Computed values

Formula & Symmetry & Theory & Remark & Formation energy referenced to the Pm phases of YSc$_4$In$_3$N$_8$ and YSc$_4$Al$_3$N$_8$ [meV atom⁻¹] \\
\hline
YSc4AlIn2N8 & Pm & DFT (PBE) & doubtful: it includes the strain energy of another functional's geometry & 11.88 \\